Computed values

Within r2SCAN+D3(BJ), bromine substituting for oxygen (Br_O) (site 2 of 6) in Sc3ZrO6 (P21/m, monoclinic) (1-in-24 replacement) is found to have a DOS near EF (about ±0.4 eV) of 0.110 states/eV per atom.

The (11-20) facet of Co2PdNi (P-6m2, hexagonal) (3.8 Å thick) was studied in hybrid DFT (HSE06) (remark: doubtful: the cells may be in different spin or electronic states, so their differences needn't come from the stated change), where its net spin moment equals 1.36 Bohr magnetons per atom.

Iridium substituting for zinc (Ir_Zn) in Ti2ZnN MAX phase (1-in-8 replacement) was studied in DFT (r2SCAN), where its DOS near EF (about ±0.4 eV) equals 0.533 states/eV per atom.

Vanadium substituting for sulfur in gallium(II) sulfide (R-3m, rhombohedral) (x_V = 7.14%) was studied in r2SCAN+D3(BJ), where its total spin moment ms of the cell equals 5 μ_B and its max. atomic spin moment ms equals 3.224 μ_B.